Calculated properties

| crystal | symmetry | theory | remark | energy of mixing from CsTe and RbTe in the Pbam structure [meV/atom] |
|---|---|---|---|---|
| ordered Cs₀.₇₅Rb₀.₂₅Te | Pm, #6 | WC | doubtful: it includes the strain energy of another functional's geometry | 3.217 |